Simulation summary

According to DFT-r2SCAN, NH₄CaCl₃ (Pmc2₁) has a net magnetic moment μ of 0.00 μB/atom. At the DFT-r2SCAN level, Lu4Hf3O12 (P-1) shows a net magnetic moment μ of 0.00 μB/atom. According to r2SCANh, ordered MgTe₀.₈S₀.₂ (Immm) has a net magnetic moment μ of 0.00 μB/atom. According to DFT-r2SCAN, Hf2TiC3 (Immm) has a net magnetic moment μ of 0.00 μB/atom. According to DFT-r2SCAN, Zr₈N₅ (zirconium nitride) (P4̄m2) has a net magnetic moment μ of 0.00 μB/atom. According to DFT-r2SCAN, ScTi₂Ga₄ intermetallic (I4/mmm) has a net magnetic moment μ of 0.00 μB/atom. At the DFT-r2SCAN level, BaZnCO₃F₂ (P6₃/m) shows a net magnetic moment μ of 0.00 μB/atom. According to DFT-r2SCAN, Ba₂MgMoO₆ (barium magnesium molybdenum oxide) (Fm3̄m) has a net magnetic moment μ of 0.00 μB/atom. At the DFT-r2SCAN level, NaPt₆Ge₄ (sodium platinum germanide) (P6̄m2) shows a net magnetic moment μ of 0.00 μB/atom. According to r2SCAN+rVV10, Sr₆ZrO₈ (strontium zirconium oxide) (Fm3̄m) has a net magnetic moment μ of 0.00 μB/atom. At the r2SCAN+rVV10 level, K4P2O6·4H2O (P21/c) shows a net magnetic moment μ of 0.00 μB/atom. At the r2SCAN+U level, CsMgI₃ (cesium magnesium iodide) (P6₃/mmc) shows a net magnetic moment μ of 0.00 μB/atom. According to r2SCAN+U, V₄O₅ (vanadium oxide) (I4/m) has a net magnetic moment μ of 0.00 μB/atom. According to DFT-r2SCAN, LaCo₂Ga intermetallic (Pmma) (remark: the magnetic order is undecided) has a net magnetic moment μ of 0.00 μB/atom. According to r2SCAN+U, MgNi₂F₆ (magnesium nickel fluoride) (P3̄1m) (remark: the magnetic order is undecided) has a net magnetic moment μ of 0.00 μB/atom. At the DFT-r2SCAN level, Sc₂CoZn intermetallic (P4/mmm) shows a net magnetic moment μ of 0.00 μB/atom. According to DFT-r2SCAN, YSc₂S₃ (yttrium scandium sulfide) (P3̄m1) has a net magnetic moment μ of 0.00 μB/atom. At the DFT-r2SCAN level, Ga₄GeO₇ (Pmn2₁) shows a net magnetic moment μ of 0.00 μB/atom. According to HSEsol, Rb₂GeTe₄ (P2₁/c) has a net magnetic moment μ of 0.00 μB/atom. At the DFT-r2SCAN level, Rh₂Te₃ (rhodium telluride) (R3̄c) shows a net magnetic moment μ of 0.00 μB/atom. According to r2SCAN+rVV10, pyrite-type PtSb₂ (Pa3̄) has a net magnetic moment μ of 0.00 μB/atom. According to DFT-HSE06, BaIn₄Se₇ (barium indium selenide) (Pmn2₁) has a net magnetic moment μ of 0.00 μB/atom. According to DFT-r2SCAN, Mn₆Co₆Ga₃Ge (manganese cobalt gallium germanide) (R3̄m) (remark: the magnetic order is undecided) has a net magnetic moment μ of 0.75 μB/atom. At the r2SCAN+rVV10 level, RuMgLaBaO₆ (R3) shows a net magnetic moment μ of 0.00 μB/atom.